Calculations on the (001) surface of SbPO4 (P21/m) with r2SCAN+rVV10 yield an E_vac − E_VBM of 6.59 eV. Calculations on Ca₃UO₆ (tricalcium uranate) (R3̄) with r2SCAN+rVV10 yield a mass density of 5.00 g/cm^3, a signed distance to the hull of all other phases (positive above) of -25 meV/atom and a cohesion energy of 6.43 eV per atom. With r2SCAN+rVV10, we obtain for the (02-1) surface of In5Te (P-1) a WF of 4.02 eV. With DD-r2SCANH, we obtain for CaSc₂O₄ (calcium scandate) (Pnma) a lowest direct band-to-band transition energy minus band gap in DD-r2SCANH of 0.00 eV.